We ran DFT (PBEsol) on ZnInAsSe (space group R3m) and found that its lowest zone-centre optic mode frequency (negative when imaginary) is 44.37 cm^-1, its strong optical absorption onset E<sub>onset</sub> at 10 μm⁻¹ is 1.875 eV, its spectral reflectance at 589 nm is 36.01 %, its real part of the complex refractive index at 589 nm is 3.860, its optical constant k at λ = 589 nm is 0.713 and its real part of the complex refractive index at 193 nm is 1.453.
When HfTiS3Se (space group Cm) (+5.4% shear strain between [001] and [010]) is calculated with r2SCANh, the calculated energy gap is 0.84 eV.
We ran mBEEF on barium vanadium sulfide (space group Pm-3m) (at 6 GPa) and found that its mean density of states in a window of roughly ±0.2 eV centred on E<sub>F</sub> is 0.629 states/eV per atom and its spin polarisation near the Fermi level is 90.42 %.
When W<sub>2</sub>Zr<sub>3</sub>C<sub>5</sub> (space group R-3m) is calculated with DFT (PBEsol), the mean density of states in a window of roughly ±0.2 eV centred on E<sub>F</sub> is 0.312 states/eV per atom.
When Mg<sub>3</sub>Hg<sub>2</sub>STe<sub>4</sub> (space group R3m) (+3% uniaxial strain along [1-100]) is calculated with DFT (PBEsol), the strain energy is 3.429 meV/atom and the applied uniaxial stress (σ > 0 for tension) is 1.196 GPa.
When Cd<sub>3</sub>ZnS<sub>2</sub>Te<sub>2</sub> (space group P3m1) is calculated with SevenNet-0 (machine-learned potential), the modulus of rigidity (Hill average) is 11.44 GPa, the VRH Young's modulus is 31.39 GPa, the elastic tensor component C<sub>11</sub> is 56.60 GPa, the elastic tensor component C<sub>12</sub> is 33.72 GPa, the elastic tensor component C<sub>13</sub> is 30.10 GPa and the elastic tensor component C<sub>33</sub> is 66.31 GPa.
We ran r2SCAN meta-GGA on KBa<sub>2</sub>BiO<sub>5</sub> (space group Immm) and found that its cell volume per atom is 18.8 Å³ per atom.
We ran SevenNet-l3i5 (machine-learned potential) on IrCu<sub>3</sub>Al<sub>3</sub> (space group R3m) and found that its compression modulus is 151 GPa.
We ran r2SCAN meta-GGA on LaAlP<sub>2</sub>O<sub>6</sub> (space group R-3m) (at 15 GPa) (remark: doubtful) and found that its average electron effective mass is 2.99 m₀.
We ran r2SCAN meta-GGA on Zr<sub>5</sub>SnSi<sub>2</sub> (space group I4/mcm) and found that its mean density of states in a window of roughly ±0.4 eV centred on E<sub>F</sub> is 0.937 states/eV per atom.
We ran DFT (PBEsol) on K<sub>3</sub>ClBr<sub>2</sub> (space group P-3m1) and found that its elastic tensor component C<sub>33</sub> is 23.64 GPa, its elastic tensor component C<sub>44</sub> is 12.95 GPa, its Hill-averaged Poisson ratio is 0.274, its longitudinal wave velocity of the polycrystalline aggregate is 3.288 km/s, its S-wave velocity of the polycrystalline material is 1.836 km/s and its Debye temperature (elastic) is 188.8 K.
When B2 RuGa (+1.5% biaxial strain in the (001) plane) is calculated with PET-OMAD-S (machine-learned potential), the lowest zone-centre optic mode frequency (negative when imaginary) is 209.6 cm^-1.
When BaGeS<sub>2</sub>O<sub>8</sub> (space group R-3m) is calculated with TASK, the calculated energy gap is 4.92 eV.
When Sc<sub>4</sub>PtNi<sub>2</sub>In (space group R-3m) is calculated with MACE-MPA-0 (machine-learned potential), the lowest zone-centre optic mode frequency (negative when imaginary) is -33.02 cm^-1.
When Mg2Fe2Ge2N (space group C2/m) is calculated with DFT (PBEsol), the mean density of states in a window of roughly ±0.2 eV centred on E<sub>F</sub> is 0.481 states/eV per atom.
We ran rVV10 on AsTe<sub>2</sub> (space group R-3m) and found that its cell volume per atom is 29.5 Å³ per atom.